DFT results

With r2SCAN+rVV10, we obtain for a (100)-oriented surface of Zn(C$_{2}$H$_{3}$O$_{2}$)$_{2}$·2H$_{2}$O (space group No. 15) a valence band maximum below the vacuum level of 6.6 eV.
Calculations on H$_{24}$Ni$_{7}$Sr$_{8}$ (space group No. 139) with r2SCAN, from the optical spectrum yield a plasma frequency of the Drude term of 3.35 eV.
With first-order quasi-harmonic phonons in HSE06 (with r2SCAN's k-mesh correction), we obtain for Al$_{2}$Dy$_{2}$NiO$_{11}$Sr$_{4}$ (space group No. 12) a quasi-harmonic atomic volume at 300 K (HSE06) of 12.64 A^3/atom and a fraction of the positive expansion contribution compensated by NTE modes (mode Grüneisen parameter γ$_{i}$ < 0) at 300 K, calculated with HSE06 of 0.00 %.
With r²SCAN, we obtain for C$_{4}$Hf$_{3}$Sc (space group No. 221) a spin polarization P of the electric current (P < 0 for minority spin) of 0.00 %, a minimum plasma frequency over all directions of 5.04 eV, a highest Drude plasma frequency along any direction of 5.04 eV, a resistivity–mean free path product of 13.4 10⁻¹⁶ Ω m², a best-axis resistivity scaling figure of merit ρ$_{0}$ × λ of 13.4 10⁻¹⁶ Ω m² and a highest ρλ among the transport axes of 13.4 10⁻¹⁶ Ω m².
Calculations on PbCoSiO4 (space group P63) with r2SCAN+U yield an E$_{form}$ of -2.1 eV/atom.
Calculations on O$_{8}$TeTi$_{3}$ (space group No. 13) with HSE06 yield a volume of 11 A^3/atom.
Calculations on MgO$_{3}$V (space group No. 63) with r2SCAN+U yield a bulk modulus of 120 GPa.
With r²SCAN, we obtain for Ge$_{3}$Nb$_{12}$Sb (space group No. 65) a net magnetization of 0.0 μ_B/atom.
With r2SCAN+rVV10, we obtain for Al$_{5}$Sb$_{3}$Te$_{3}$ (space group No. 25) (temperature: 300) a r2SCAN BTE lattice thermal conductivity along c at 300 K of 6.91 W/(m K).
Calculations on Be3PoTe2 (space group P3m1) with r2SCAN+rVV10 yield a volume of 23 A^3/atom.
Calculations on CaO$_{3}$Pd (space group No. 63) (start: r²SCAN, carriers: electrons) with G₀W₀@r2SCAN, with spin-orbit coupling where it matters, averaged at 300 K, over all directions yield a mean G₀W₀ electron effective mass of 1.65 m0.
With r²SCAN, we obtain for Ba$_{4}$KNb$_{4}$O$_{24}$Rb$_{3}$Ti$_{4}$ (space group No. 8) a bulk modulus of 104 GPa.
Calculations on Bi$_{2}$Nb$_{3}$S$_{12}$Ta$_{3}$ (space group No. 150) with HSE06 yield a volume of 20 A^3/atom.
With r²SCAN, we obtain for Ag$_{9}$Ba (space group No. 65) a width of the spectral range with hyperbolic behavior of 0.00 eV, a metric chroma (C*) of 4, a lightness in CIE L*a*b* colour space of 90, an a* (CIE 1976 L*a*b*) of -2, a b* color value (+ yellow, − blue) of 3 and a lowest plasma energy ħω_p over all polarisations of 4.58 eV.
Calculations on BrCl$_{3}$GeNa$_{2}$ (space group No. 8) with r2SCAN+rVV10 yield a volume of 26 A^3/atom.
Calculations on CdZnInSbTe2 (space group Cc) (bands: hse06, direction: fastest, kelvin: 300, field: 100, length: 50) with ensemble Monte Carlo (on r2SCAN's valleys corrected by HSE06) yield an average electron transit velocity for the first 50 nm traveled in a 100 kV/cm field of 4.95 10⁷ cm/s and an electron drift mobility in the field direction from Monte Carlo simulation of 2800 cm2/V·s.
Calculations on AgBa$_{2}$N$_{4}$Re (space group No. 11) with r²SCAN yield a density of 7.11 g cm⁻³, an E$_{compound}$ − E$_{competing}$ phases of 12 meV per atom and a cohesive energy E$_{c}$ of 4.87 eV/atom.
With derived from AMSET without the carriers' screening of phonons (r2SCAN's bands fitted to HSE06's, with spin-orbit coupling), and from the phonons' Boltzmann equation (r2SCAN), we obtain for CdCu$_{4}$S$_{8}$Sn$_{2}$Zn (space group No. 111) a figure of merit zT at 600 K and optimal electron doping, with κ$_{l}$ scaled from its 300 K value of 0.14.
Calculations on AgHgInS$_{3}$SeZn (space group No. 17) with r²SCAN yield a bulk modulus of 61 GPa.
Calculations on Ba5AgBi3 (space group P63/mcm) with r2SCAN+rVV10 yield a net magnetization of 0.0 μ_B/atom.
With Boltzmann equation in r2SCAN+rVV10, we obtain for Cd2SbAs (space group Pca21) a proportion of κ$_{L}$ due to wave-like phonon tunnelling at 300 K (Boltzmann equation, r2SCAN) of 12.00 %, a lattice thermal conductivity anisotropy ratio κ$_{max}$/κ$_{min}$ at 300 K (BTE, r2SCAN) of 1.31, a smallest principal value of the lattice thermal conductivity tensor at 300 K from the Boltzmann transport equation with r²SCAN of 0.91 W/(m K), a r2SCAN BTE mode-averaged phonon linewidth normalized by frequency at 300 K of 4.00 % and an average κ$_{L}$ at 300 K (BTE, r2SCAN) of 1.01 W/(m K).
Calculations on Ga$_{8}$Se$_{5}$Te$_{7}$ (space group No. 1) with r2SCAN+rVV10 yield a G of 22 GPa and an E of 54 GPa.
With BSE on r2SCAN, we obtain for F$_{7}$OP (space group No. 2) an O K-edge linear dichroism of 24.13 Mb and an E$_{CBM}$ − E$_{peak}$ for the first O K-edge XANES peak (BSE) of 8.9 eV.
With a learned potential, on a structure that the potential relaxed and DFT didn't, we obtain for Ge$_{4}$Re$_{3}$Se$_{3}$ (space group No. 229) a volume after relaxation with a machine-learning interatomic potential instead of DFT of 16.97 A^3/atom, a formation energy from a machine-learning potential on its own relaxed structure without DFT relaxation of -0.072 eV/atom and a ML-potential decomposition energy (negative if stable, structure relaxed by the potential and not by DFT) of 143 meV per atom.
With PBEsol, we obtain for Al$_{3}$Be$_{17}$Co$_{4}$ (space group No. 215) a square-wire resistivity ρ (w = 8 nm, T = 300 K) of 49.4 μΩ-cm.
Calculations on BPSi$_{2}$ (space group No. 122) with PBEsol, with the gap widened to HSE06's yield an electronic dielectric constant with a scissor shift to the HSE06 band gap of 10.1 and a total (electronic + ionic) dielectric constant with the gap shifted to that of HSE06 of 11.7.
With HSE06, we obtain for ScAlTeO6 (space group P312) a theoretical E$_{g}$ (direct) of 5.42 eV, a theoretical band gap with SOC of 5.31 eV, a density of 5.06 g cm⁻³ and an E$_{compound}$ − E$_{competing}$ phases of 19 meV per atom.
Calculations on CrO$_{24}$P$_{6}$Ti$_{3}$ (space group No. 146) with HSE06 yield a theoretical E$_{g}$ (direct) of 1.60 eV, a density of 2.86 g cm⁻³ and an E$_{compound}$ − E$_{competing}$ phases of 111 meV per atom.
Calculations on Bi$_{2}$ILaTe$_{4}$ (space group No. 160) with optB86b-vdW yield a volume of 37 A^3/atom.
With r²SCAN, we obtain for a (213)-oriented surface of AlGe$_{3}$Ir$_{3}$ (space group No. 92) (remark: may be polar) a γ$_{surf}$ of 1.7 J/m2.
Calculations on CsTe$_{3}$TlZr (space group No. 14) with r²SCAN yield a G of 6 GPa and an E of 15 GPa.
Calculations on F$_{6}$PbRa (space group No. 148) with r²SCAN yield an E$_{form}$ of -2.9 eV/atom.